Computed values

Crystal, Symmetry, Case, Method, "Near-Fermi-level density of states (DOS, window half-width ≈ 0.2 eV) [states/eV per atom]"
HfTi2N3, Immm, "(010) surface, 8.7 Å film", PBE, 0.462